{"compound": "FrLaO2", "space_group": "I-42d", "method": "HSE06", "atomic volume [Å³/atom]": 27.4}
{"compound": "In₄V₂O₇", "space_group": "P3̄m1, No. 164", "method": "r2SCAN+rVV10", "atomic volume [Å³/atom]": 16.9}
{"compound": "TaSeS", "space_group": "R3m", "method": "LDA", "atomic volume [Å³/atom]": 19.4}
{"compound": "YMg₂Ni", "space_group": "Cmcm, No. 63", "method": "r²SCAN", "atomic volume [Å³/atom]": 20.7}
{"compound": "TaIrZn", "space_group": "Cmcm, No. 63", "method": "PBEsol", "atomic volume [Å³/atom]": 15.4}
{"compound": "TlP₂N₃F₂", "space_group": "Fdd2, No. 43", "method": "r²SCAN", "atomic volume [Å³/atom]": 14.1}
{"compound": "WB₂O₆", "space_group": "Cm, No. 8", "method": "PBEsol", "atomic volume [Å³/atom]": 15.1}
{"compound": "LaMgSiAs", "space_group": "P3̄m1, No. 164", "method": "PBEsol", "atomic volume [Å³/atom]": 22.6}
{"compound": "Cs₂SrCdBr₆", "space_group": "P2₁/c, No. 14", "method": "r2SCAN+rVV10", "atomic volume [Å³/atom]": 36.5}
{"compound": "Ta₂BSe₂", "space_group": "R3̄m, No. 166", "method": "r2SCAN+D4", "atomic volume [Å³/atom]": 17.5}
{"compound": "BaSi(BO₃)₂", "space_group": "R3̄, No. 148", "method": "r²SCAN", "atomic volume [Å³/atom]": 11.0}
{"compound": "NaLiAs₂Te₄", "space_group": "R3̄m, No. 166", "method": "r2SCAN+rVV10", "atomic volume [Å³/atom]": 26.7}